Formula; Space group; Case; Functional; Result; experimental value
WHfSi; Pnma; Cr(W), 1-in-8 replacement; r²SCAN; "unit-cell parameter a 6.879 angstrom; b-axis length 3.496 angstrom; c 8.117 angstrom; average of the 6 shortest interatomic distances from the doping site 2.568 angstrom; relative variation of the volume per atom -1.038 %"; -
Bi2MgO4; C2/m; As(O) (next to 1 Bi and 2 Mg), 1-in-16 replacement; HSE; "unit-cell parameter a 10.96 angstrom; b-axis length 3.455 angstrom; c 6.771 angstrom; average of the 3 shortest interatomic distances from the doping site 2.844 angstrom; relative variation of the volume per atom 5.639 %"; -
NiPdTi2Si4; Pm; W(Ti) (7-fold site), 1-in-8 replacement; r²SCAN; "unit-cell parameter a 4.980 angstrom; b-axis length 3.829 angstrom; c 5.715 angstrom; average of the 7 shortest interatomic distances from the doping site 2.638 angstrom; relative variation of the volume per atom -0.140 %"; -
Ni4PtCo2Fe; Pmmm; -; GGA-PBEsol; "unit-cell parameter a 3.534 angstrom; b-axis length 3.597 angstrom; c 7.026 angstrom"; -
skippenite (Bi2Se2Te); -; P(Se), 1-in-14 replacement; r²SCAN+D3(BJ); "unit-cell parameter a 4.220 angstrom; c 29.68 angstrom; average of the 3 shortest interatomic distances from the doping site 2.734 angstrom; relative variation of the volume per atom -1.653 %"; -
Ti5O; C2/c; -; r²SCAN; "unit-cell parameter a 9.903 angstrom; b-axis length 5.098 angstrom; c 7.579 angstrom"; -
VSiSb; P4/nmm; -; r²SCAN; "unit-cell parameter a 3.542 angstrom; c 7.806 angstrom; density 6.808 g/cc; mean nearest-neighbor separation 2.598 angstrom; separation of the closest pair of atoms 2.505 angstrom"; -
Sn3Cu10; P6_3/m; Bi(Sn), 1-in-6 replacement; r²SCAN; "unit-cell parameter a 7.341 angstrom; c 7.913 angstrom; average of the 13 shortest interatomic distances from the doping site 2.857 angstrom; relative variation of the volume per atom 1.909 %"; -
chalcopyrite magnesium silicon arsenide; -; Ag(Si), 1-in-16 replacement; HSE; "unit-cell parameter a 5.923 angstrom; c 10.78 angstrom; average of the 4 shortest interatomic distances from the doping site 2.567 angstrom; relative variation of the volume per atom 0.926 %"; -
KF; Pm-3m; -; HSE; "unit-cell parameter a 3.226 angstrom; density 2.874 g/cc; mean nearest-neighbor separation 2.794 angstrom; separation of the closest pair of atoms 2.794 angstrom"; KF (Fm-3m): density 2.505 g/cm³
MgGeN2; I-42d; S substituting for N, 1 in 20; r²SCAN; "unit-cell parameter a 4.731 angstrom; c 8.714 angstrom; average of the 4 shortest interatomic distances from the doping site 2.328 angstrom; relative variation of the volume per atom 4.006 %"; -
Mo2N; Pmmn; -; r²SCAN; "unit-cell parameter a 2.887 angstrom; b-axis length 4.191 angstrom; c 5.951 angstrom"; -
CoMoNb2; Fm-3m; Cr(Nb), 1-in-16 replacement; GGA-PBEsol; "unit-cell parameter a 6.217 angstrom; average of the 8 shortest interatomic distances from the doping site 2.664 angstrom; relative variation of the volume per atom -1.067 %"; -
ordered Cd0.4Hg0.4Zn0.2Se; I-4m2; S(Se) (next to 2 Cd and 2 Zn), with 20% sulfur; HSE; "unit-cell parameter a 4.243 angstrom; c 30.22 angstrom; average of the 4 shortest interatomic distances from the doping site 2.495 angstrom; relative variation of the volume per atom -2.673 %"; -
hcp metallic silver; -; Nb(Ag), with 2.78% niobium; r²SCAN; "unit-cell parameter a 2.905 angstrom; c 4.752 angstrom; average of the 12 shortest interatomic distances from the doping site 2.899 angstrom"; -
MnFe3Ni8; Fmmm; -; r²SCAN; "unit-cell parameter a 5.067 angstrom; b-axis length 6.927 angstrom; c 15.24 angstrom; density 8.592 g/cc; mean nearest-neighbor separation 2.465 angstrom; average distance from Mn to its 12 nearest neighbors 2.537 angstrom"; -
CuRu2O6; P4_2/mnm; -; r²SCAN; "unit-cell parameter a 4.483 angstrom; c 9.150 angstrom"; -
Ga2IrCr; Fm-3m; Co(Ir), 1-in-8 replacement; GGA-PBEsol; "unit-cell parameter a 6.005 angstrom; average of the 8 shortest interatomic distances from the doping site 2.535 angstrom; relative variation of the volume per atom -1.065 %"; -
YRh6Si4; P-6m2; -; r²SCAN; "unit-cell parameter a 6.961 angstrom; c 3.767 angstrom"; -
RhMgSi2; Cmcm; -; r²SCAN; "unit-cell parameter a 3.732 angstrom; b-axis length 8.941 angstrom; c 7.238 angstrom"; -
AuSrP; P2_13; K(Sr), 1-in-8 replacement; r²SCAN; "unit-cell parameter a 6.613 angstrom; average of the 11 shortest interatomic distances from the doping site 3.419 angstrom; relative variation of the volume per atom -0.229 %"; -
Ta2Ba3NaO9; P-3m1; -; r²SCAN; "unit-cell parameter a 5.881 angstrom; c 7.313 angstrom"; -
RuMnP4; P2/m; -; r²SCAN; "unit-cell parameter a 5.072 angstrom; b-axis length 2.828 angstrom; c 5.849 angstrom; density 5.540 g/cc; mean nearest-neighbor separation 2.273 angstrom; interaxial angle β in the conventional cell 90.46 degrees"; -
GaSc4YN6; P2/m; O(N) (site 4 of 4), 1-in-12 replacement; r²SCAN; "unit-cell parameter a 5.565 angstrom; b-axis length 3.200 angstrom; c 7.897 angstrom; average of the 6 shortest interatomic distances from the doping site 2.295 angstrom; relative variation of the volume per atom -0.199 %"; -